Computed values

When the (11-20) surface of Mn2Fe3Al4 (P-3m1) is calculated with DFT (r2SCAN), the γ_surf is 1.8 J m⁻². When BaHfN2 (P4/nmm, no. 129) is calculated with r2SCAN+rVV10, the theoretical density is 8.05 g/cm3, the signed distance to the hull of all other phases (positive above) is -111 meV/atom and the crystal binding energy relative to isolated atoms is 6.27 eV/atom. When rock-salt InN (Fm-3m) is calculated with a search for surface states (r2SCAN), the theoretical extent of unoccupied surface states into the band gap is 0.32 eV, the theoretical in-gap extent of occupied surface states above the bulk VBM is 0.07 eV and the theoretical combined extension of occupied and unoccupied surface states into the gap is 0.39 eV. When monoclinic gallium(III) selenide is calculated with DFT (r2SCAN), the r2SCAN-calculated ε_inf is 7.09. Experiment gives Ga2Se3 (phase not stated) an electronic permittivity of 8.9. We ran r2SCAN+rVV10 on the (201) surface plane of Sc4Se5S (C2/m, no. 12) and found that its electron work function is 6.1 eV. When RbLuZnSe3 (Cmcm, no. 63) is calculated with hybrid DFT (HSE06), the theoretical minimum vertical gap between the valence and conduction bands is 3.14 eV and the theoretical band gap with SOC is 2.98 eV. We ran DFT (r2SCAN) on TiVB4 (Immm, no. 71) and found that its E_form is -0.9 eV/atom. When the (21-30) surface plane of MgCd7O8 (P3m1, no. 156) is calculated with DFT (r2SCAN), the γ_surf is 1.0 J m⁻².